| Compound | Symmetry | Functional | Result |
|---|---|---|---|
| Sr3Al4O9 | P-1, #2 | r2SCAN | dE_g/dT due to thermal expansion at 300 K -0.15 meV/K; band gap shift due to zero-point lattice expansion -34 meV; ΔE_g(300 K) from thermal expansion (incl. zero-point) -62 meV |
| Mg3WN4 | Pmn2_1, #31 | r2SCAN | slope of E_g(T) at T = 300 K -0.66 meV/K; ΔE_g(ZPR) -460 meV; band gap renormalization at 300 K -572 meV; change in band gap from 0 to 300 K -112 meV; mean ε_∞ 4.60 |